Simulation summary

crystal & symmetry & system & theory & remark & result \\
\hline
PtAg$_3$ & Pm$\bar{3}$m & at 4 gigapascals & DFT (PBEsol) & without LO-TO splitting & ω$_{max}$(Γ) 201 cm⁻¹ \\
HgSnBiP & I2$_1$2$_1$2$_1$ & - & PET-OMat-S (machine-learned potential) & - & formation energy 0.13 eV atom⁻¹ \\